Calculated properties

[r²SCAN] W(O) Σ3 (112)/[1-10] symmetric tilt grain boundary, bcc W host with O at the boundary, areal solute density 1/0.74 nm⁻² (remark: this method missed its lab check): segregation energy from an interstitial site in bulk W (negative if bound) (most stable site) = -1.77 eV